formula	space group	functional	remark	total energy with respect to the Pmn21-ordered phase [meV per atom]
Li<sub>3</sub>TaO<sub>4</sub>	#113	SCAN+rVV10	-	46.60
Cu<sub>2</sub>ZnSnS<sub>4</sub>	#26	optB88-vdW	doubtful: it includes the strain energy of another functional's geometry	33.80
ordered ZnS<sub>0.25</sub>Se<sub>0.75</sub>	#7	DFT (r2SCAN)	-	1.858
SnSSe	Pmc21	HSE06+D3	-	2.161